{"formula": "K₂BrF", "sg": "P4/mmm", "xc": "DFT-LDA", "remark": "doubtful: the cell and its end members may not have kept one structure", "formation energy referenced to the Fm3̄m phases of KF and KBr [meV atom⁻¹]": 198.1}